Simulation summary

optB88-vdW predicts that Ba2Sr3LaCa6 (No. 107) (remark: doubtful: the cell and its end members may not have kept one structure) has a mixing energy relative to BaSr2Ca3 and BaLa2Ca3 in the P4/mmm structure of 6.829 meV/atom.